compound	symmetry	functional	result
Sn2PbS2I2	C2/m	r²SCAN	average bond length from Pb to its 3 closest atoms 2.989 Å; average bond length from Sn to its 3 closest atoms 2.799 Å
Ba₂Sn₃PbO₆	P1, No. 1	r²SCAN	average bond length from Pb to its 3 closest atoms 2.237 Å